formula	space group	method	result
tetragonal TiNbWAl	#99	GGA-PBEsol	stiffness matrix element C13 123.8 GPa; stiffness matrix element C33 230.1 GPa; stiffness matrix element C44 81.99 GPa; Drude ħω_p (rms average over x, y and z) 2.894 eV; in-plane Drude plasma frequency 3.063 eV; ħω_p,c 2.522 eV
tetragonal Ba2ZnGa	#123	GGA-PBEsol	stiffness matrix element C13 18.16 GPa; stiffness matrix element C33 42.49 GPa; stiffness matrix element C44 23.60 GPa; Drude ħω_p (rms average over x, y and z) 3.938 eV; in-plane Drude plasma frequency 3.643 eV; ħω_p,c 4.470 eV
rhombohedral CsRbSn2O3	#166	GGA-PBEsol	stiffness matrix element C13 3.93 GPa; stiffness matrix element C33 32.65 GPa; stiffness matrix element C44 13.16 GPa; Poisson's ratio from the Hill-averaged bulk and shear moduli 0.182; aggregate compressional wave velocity V_P 3.217 km s⁻¹; polycrystalline shear wave velocity 2.005 km s⁻¹
hexagonal TaCu2	#191	GGA-PBEsol	stiffness matrix element C13 106.4 GPa; stiffness matrix element C33 388.9 GPa; stiffness matrix element C44 57.40 GPa; Drude ħω_p (rms average over x, y and z) 4.863 eV; in-plane Drude plasma frequency 2.758 eV; ħω_p,c 7.466 eV
rhombohedral Lu2AsTe	#160	GGA-PBEsol	stiffness matrix element C13 51.01 GPa; stiffness matrix element C33 147.1 GPa; stiffness matrix element C44 63.42 GPa; Drude ħω_p (rms average over x, y and z) 3.187 eV; in-plane Drude plasma frequency 3.742 eV; ħω_p,c 1.570 eV
rhombohedral GaBP2	#160	GGA-PBEsol	stiffness matrix element C13 49.80 GPa; stiffness matrix element C33 281.9 GPa; stiffness matrix element C44 73.56 GPa; Poisson's ratio from the Hill-averaged bulk and shear moduli 0.208; H_V (empirical estimate) 12.20 GPa; aggregate compressional wave velocity V_P 7.608 km s⁻¹
NbRu2Pt	P4/mmm	GGA-PBEsol	stiffness matrix element C13 227.2 GPa; stiffness matrix element C33 441.2 GPa; stiffness matrix element C44 228.2 GPa; Poisson's ratio from the Hill-averaged bulk and shear moduli 0.256; aggregate compressional wave velocity V_P 6.166 km s⁻¹; polycrystalline shear wave velocity 3.530 km s⁻¹
RbScTe2	R-3m	GGA-PBEsol	stiffness matrix element C13 20.76 GPa; stiffness matrix element C33 59.57 GPa; stiffness matrix element C44 21.86 GPa; Poisson's ratio from the Hill-averaged bulk and shear moduli 0.254; aggregate compressional wave velocity V_P 3.465 km s⁻¹; polycrystalline shear wave velocity 1.990 km s⁻¹
hexagonal BaPbSe2	#194	LDA	stiffness matrix element C13 38.06 GPa; stiffness matrix element C33 88.67 GPa; stiffness matrix element C44 36.62 GPa; Poisson's ratio from the Hill-averaged bulk and shear moduli 0.289; aggregate compressional wave velocity V_P 3.513 km s⁻¹; polycrystalline shear wave velocity 1.912 km s⁻¹
rhombohedral Sc4In2AlN7	#160	GGA-PBEsol	stiffness matrix element C13 100.8 GPa; stiffness matrix element C33 413.7 GPa; stiffness matrix element C44 112.2 GPa; Poisson's ratio from the Hill-averaged bulk and shear moduli 0.243; aggregate compressional wave velocity V_P 8.176 km s⁻¹; polycrystalline shear wave velocity 4.766 km s⁻¹
tetragonal Hf2CuSn	#123	GGA-PBEsol	stiffness matrix element C13 109.2 GPa; stiffness matrix element C33 175.4 GPa; stiffness matrix element C44 88.01 GPa; Drude ħω_p (rms average over x, y and z) 4.668 eV; in-plane Drude plasma frequency 4.930 eV; ħω_p,c 4.094 eV
trigonal Sc2GaN3	#164	GGA-PBEsol	stiffness matrix element C13 102.8 GPa; stiffness matrix element C33 429.5 GPa; stiffness matrix element C44 96.72 GPa; Poisson's ratio from the Hill-averaged bulk and shear moduli 0.272; aggregate compressional wave velocity V_P 8.405 km s⁻¹; polycrystalline shear wave velocity 4.705 km s⁻¹